Calculated properties

Compound & Symmetry & Case & Functional & Remark & Result \\
\hline
Ni3Be2Si2 & R-3m, no. 166 & (11-20) slab, non-spin-polarized & r²SCAN & - & work function 5.0 eV \\
Na7BiMg2HgTeO12 & P2, no. 3 & - & r²SCAN & - & computed band gap 1.8 eV \\
Cs2CdGeTe4 & Fddd & - & r²SCAN+rVV10 & - & volume 42 Å³ per atom \\
Sr18NiTi6Ge2O36 & Fmmm, no. 69 & - & r²SCAN & without LO-TO splitting & top optical phonon 826 cm⁻¹ \\
PdPtSe2 & Pmmm & - & r²SCAN & - & bulk modulus 101 GPa \\
K2Mg3Te4 & P1 & - & r²SCAN+rVV10 & - & density 3.56 g/cm³; energy above competing phases 12 meV/atom; cohesive energy 3.06 eV/atom \\
CsScBr4 & P21/c, no. 14 & - & HSE & - & volume 40 Å³ per atom \\
La2O2Te & I4/mmm, no. 139 & gap: G0W0, wavelength: 193, period: 100, width: 30, height: 150 & Meep, on r²SCAN+rVV10 with the gap of G₀W₀@r²SCAN & - & wire-grid extinction ratio at 193 nm 29.5 dB; wire-grid transmittance at 193 nm 27 % \\